{"formula": "FeAs2(010)/Zr3GeO8(101) interface", "xc": "r²SCAN+rVV10 with HSE06 band edges", "ΔE_v (FeAs2 relative to Zr3GeO8) [eV]": 2.81, "ΔE_c (FeAs2 relative to Zr3GeO8) [eV]": -1.58}
{"formula": "F-43m CdSe(110) on Fd-3m Si(110), fit 2", "xc": "r²SCAN+rVV10 with HSE06 band edges", "ΔE_v (CdSe relative to Si) [eV]": -1.28, "ΔE_c (CdSe relative to Si) [eV]": -1.01, "measured": "the interface of Si with CdSe: valence band offset 1.2 eV (Si's edge is the higher, Si overlayer on f substrate, photoemission), conduction band offset 0.57 eV (in size, amorphous Si on cleaved CdSe, staggered gaps, photoemission)"}
{"formula": "AlO2H(100)/InP(110) interface", "xc": "r²SCAN+rVV10 with HSE06 band edges", "ΔE_v (AlO2H relative to InP) [eV]": -2.80, "ΔE_c (AlO2H relative to InP) [eV]": 3.66}
{"formula": "NaI(100)/RbTmO2(0001) interface", "xc": "r²SCAN+rVV10 with HSE06 band edges", "remark": "4f levels left out", "ΔE_v (NaI relative to RbTmO2) [eV]": -3.80, "ΔE_c (NaI relative to RbTmO2) [eV]": -4.44}
{"formula": "Ba3W2O9(01-12)/PbS(110) interface", "xc": "r²SCAN+rVV10 with HSE06 band edges", "ΔE_v (Ba3W2O9 relative to PbS) [eV]": -3.02, "ΔE_c (Ba3W2O9 relative to PbS) [eV]": 1.46}
{"formula": "Y2GeO5(20-1)/MoSe2(0001) interface", "xc": "r²SCAN+rVV10 with HSE06 band edges", "ΔE_v (Y2GeO5 relative to MoSe2) [eV]": -1.88, "ΔE_c (Y2GeO5 relative to MoSe2) [eV]": 2.58}
{"formula": "Cmc21 Ag2GeS3(010) on P63mc ZnO(0001)A", "xc": "r²SCAN+rVV10 with HSE06 band edges", "ΔE_v (Ag2GeS3 relative to ZnO) [eV]": 1.37, "ΔE_c (Ag2GeS3 relative to ZnO) [eV]": 0.466}
{"formula": "K3AuO(110)/Si(110) interface", "xc": "r²SCAN+rVV10 with HSE06 band edges", "ΔE_v (K3AuO relative to Si) [eV]": -0.803, "ΔE_c (K3AuO relative to Si) [eV]": -0.512}
{"formula": "CaTiO3(001)/MgF2(100) interface", "xc": "r²SCAN+rVV10 with HSE06 band edges", "ΔE_v (CaTiO3 relative to MgF2) [eV]": 2.37, "ΔE_c (CaTiO3 relative to MgF2) [eV]": -3.34}
{"formula": "Ba3In2O6(001)/tetragonal BaTiO3(110) interface", "xc": "r²SCAN+rVV10 with HSE06 band edges", "ΔE_v (Ba3In2O6 relative to BaTiO3) [eV]": 1.11, "ΔE_c (Ba3In2O6 relative to BaTiO3) [eV]": -0.0539}
{"formula": "F-43m YPtSb(110) on F-43m CdTe(110)", "xc": "r²SCAN+rVV10 with HSE06 band edges", "ΔE_v (YPtSb relative to CdTe) [eV]": 1.60, "ΔE_c (YPtSb relative to CdTe) [eV]": 0.949}
{"formula": "P2/c GdTaO4(010) on Fd-3m Si(110), fit 2", "xc": "r²SCAN+rVV10 with HSE06 band edges", "remark": "4f levels left out", "ΔE_v (GdTaO4 relative to Si) [eV]": -4.35, "ΔE_c (GdTaO4 relative to Si) [eV]": 0.134}